Calculated properties

* oxidation of the Si–H bond in the SiGeSn cluster model Si(SiH3)(SnH3)(OH)–H by HO2⁻ in water, multistep oxidation in 1 M etchant with 3 extra explicit solvent waters: r2SCAN-D4/SMD//B3LYP-D4 (remark: this method missed its lab check; the change with temperature is unreliable) log10 of the Eyring rate constant per bond (s⁻¹) at 80 °C and 1 M etchant 7.4
* hydrolytic cleavage of the silicon–oxygen bond of the SiO2 model compound SiF3-OSi(OH)3 facilitated by aqueous NH3, extra explicit waters: 3, etchant: 1 M, mechanism: associative: r2SCAN-D4/SMD//B3LYP-D4 (remark: this method missed its lab check; the change with temperature is unreliable) log10 of the Eyring rate constant per bond (s⁻¹) at 80 °C and 1 M etchant 4.1
* Si–Ge bond cleavage in SiH(OH)2-GeH3 (a cluster model of SiGe) by OH⁻ in aqueous solution, extra explicit waters: 3, etchant: 1 M, mechanism: associative: LC-ωPBE-D3(BJ)/SMD//B3LYP-D4 (remark: this method missed its lab check; the change with temperature is unreliable; ωB97M-V's barriers for Ge and SiGe are far above those from measured etch rates) log10 of the Eyring rate constant per bond (s⁻¹) at 80 °C and 1 M etchant 4.8
* B-O bond-breaking reaction in wet etching of borosilicate glass (modeled as a B(OH)2-OSi(OH)3 cluster) by aqueous HF, extra explicit waters: 3, etchant: 1 M, mechanism: associative: PBE0-D3(BJ)/SMD//B3LYP-D4 (remark: this method missed its lab check; the change with temperature is unreliable) log10 of the Eyring rate constant per bond (s⁻¹) at 80 °C and 1 M etchant 4.2
* silicon–hydrogen bond cleavage by the OH⁻ ion in water for silicon modeled as a Si(SiH3)(OH)2-H cluster, extra explicit waters: 3, etchant: 1 M, mechanism: associative: ωB97M-V/C-PCM//B3LYP-D4 (remark: this method missed its lab check; the change with temperature is unreliable) log10 of the Eyring rate constant per bond (s⁻¹) at 80 °C and 1 M etchant 7.0
* reaction of H2O2 with TaO(OH)2–OTaO(OH)2 (model compound for Ta2O5) in water that cleaves the Ta–O linkage but not the reagent's O–O bond, extra explicit waters: 3, etchant: 1 M, path: new group binds to the metal first: PBE0-D3(BJ)/SMD//B3LYP-D4 (remark: this method missed its lab check; the change with temperature is unreliable; the metal has fewer neighbors than in many solids, so may react far more easily than its film; the metal may hold too few waters; ωB97M-V's barriers on metals are below measured ones; forms with a further bridge, which can be much lower, were left out) log10 of the Eyring rate constant per bond (s⁻¹) at 80 °C and 1 M etchant 4.1
* the aqueous cleavage of the Si-C bond of Si(OH)3-CH2SiH3 (a cluster model of SiC or SiCO) by HF2⁻, no further explicit waters, etchant at 1 mol/L, associative path: LC-ωPBE-D3(BJ)/SMD//B3LYP-D4 (remark: this method missed its lab check; the change with temperature is unreliable; B3LYP-D4 and ωB97M-V disagree, so the saddle may be misplaced; with so few waters the separated reactants lie too high, so the etchant seems too reactive) log10 of the Eyring rate constant per bond (s⁻¹) at 80 °C and 1 M etchant -8.2
* reaction of the F⁻ anion with ScF2(H2O)–OSc(OH)2(H2O) (model compound for Sc2O3) that cleaves the Sc–O linkage in water, extra explicit waters: 3, etchant: 1 M, path: new group binds to the metal first: PBE0-D3(BJ)/SMD//B3LYP-D4 (remark: this method missed its lab check; the change with temperature is unreliable; the metal has fewer neighbors than in many solids, so may react far more easily than its film; the metal may hold too few waters; ωB97M-V's barriers on metals are below measured ones; forms with a further bridge, which can be much lower, were left out) log10 of the Eyring rate constant per bond (s⁻¹) at 80 °C and 1 M etchant 5.9
* the aqueous cleavage of the Si-N bond of SiF3-NHSiH3 (a cluster model of silicon nitride) by water (helped by ethylenediamine), 3 further explicit waters, etchant at 1 mol/L, associative path: LC-ωPBE-D3(BJ)/SMD//B3LYP-D4 (remark: this method missed its lab check; the change with temperature is unreliable; another path, with a much lower barrier, may be taken instead; ωB97M-V's Si-N barriers are far below those from measured etch rates) log10 of the Eyring rate constant per bond (s⁻¹) at 80 °C and 1 M etchant 5.8
* oxidation of the Si–H bond in the SiGe cluster model SiH(GeH3)F–H by H2O2 in aqueous solution, multistep oxidation in 1 M etchant with 3 extra explicit solvent waters: DLPNO-CCSD(T)/CBS//B3LYP-D4 plus ωB97M-V/SMD solvation (remark: this method missed its lab check; the change with temperature is unreliable) log10 of the Eyring rate constant per bond (s⁻¹) at 80 °C and 1 M etchant -4.6
* the aqueous cleavage of the Si-N bond of SiF-NH at a corner of the cage Si4(NH)6, whose other corners bear H (a cluster model of silicon nitride) by acid hydrolysis with H3O⁺, 3 further explicit waters, etchant at 1 mol/L, associative path: ωB97M-V/C-PCM//B3LYP-D4 (remark: this method missed its lab check; the change with temperature is unreliable; ωB97M-V's Si-N barriers are far below those from measured etch rates) log10 of the Eyring rate constant per bond (s⁻¹) at 80 °C and 1 M etchant 9.8, log10 of the Eyring rate constant per bond (s⁻¹) at 160 °C and 1 M etchant 8.6
* the aqueous cleavage of the Si-O bond of Si(OSiH3)3-OSiH3 (a cluster model of SiO2) by HF with H3O⁺, 3 further explicit waters, etchant at 1 mol/L, its parts already together, associative path: LC-ωPBE-D3(BJ)/SMD//B3LYP-D4 (remark: this method missed its lab check; the change with temperature is unreliable) log10 k (Eyring, per bond, k in s⁻¹, 80 °C, 1 M preassociated etchant) -0.5
* the aqueous oxidation of the Si-Si bond of SiH(SiH3)2-SiH3 (a cluster model of silicon) by H2O2 with HCl, 3 further explicit waters, etchant at 1 mol/L, its parts already together, one-step oxidation: r2SCAN-D4/SMD//B3LYP-D4 (remark: this method missed its lab check; the change with temperature is unreliable) log10 k (Eyring, per bond, k in s⁻¹, 80 °C, 1 M preassociated etchant) -2.2
* the aqueous cleavage of the Si-O bond of Si(OSiH3)(OH)2-OSiH3 (a cluster model of SiO2) by H2O2 (keeping its O-O bond), 3 further explicit waters, etchant at 1 mol/L, associative path: ωB97M-V/C-PCM//B3LYP-D4 (remark: this method missed its lab check; the change with temperature is unreliable) log10 of the Eyring rate constant per bond (s⁻¹) at 80 °C and 1 M etchant -1.5
* aqueous cleavage of the B-O bond of B(OH)2-OSi(OH)3 (a cluster model of borosilicate glass) by HF with H3PO4, 3 additional explicit water molecules, 1 M preassociated etchant, associative pathway: ωB97M-V/C-PCM//B3LYP-D4 (remark: this method missed its lab check; the change with temperature is unreliable) log10 k (Eyring, per bond, k in s⁻¹, 80 °C, 1 M preassociated etchant) 2.6, log10 k (Eyring, per bond, k in s⁻¹, 160 °C, 1 M preassociated etchant) 2.3
* the aqueous cleavage of the Si-H bond of SiH(GeH3)2-H (a cluster model of SiGe) by OH⁻, 3 further explicit waters, etchant at 1 mol/L, associative path: ωB97M-V/C-PCM//B3LYP-D4 (remark: this method missed its lab check; the change with temperature is unreliable) log10 of the Eyring rate constant per bond (s⁻¹) at 80 °C and 1 M etchant 1.0